DFT results

cubic perovskite CsCaF3 [No. 221] was studied in optB88-vdW, where its calculated Eg^dir equals 7.149 eV.